the aqueous cleavage of the Si-N bond of Si(NH2)F2-N(SiH3)2 (a cluster model of silicon nitride) by HF2⁻, 3 further explicit waters, etchant at 1 mol/L, associative path by ωB97M-V/SMD//B3LYP-D4 (remark: this method missed its lab check) → free energy of the product complex with respect to the isolated reactants at 25 °C -104.0 kJ mol⁻¹
BOC(CH3)(CHC(CH3)(O)) adsorbate on Ir(111) by rev-vdW-DF2 (remark: this method missed its lab check; some starts fell apart, so it may be short-lived) → formation energy relative to BH3(g), H2O(g), CH4(g) and H2(g) 1.76 eV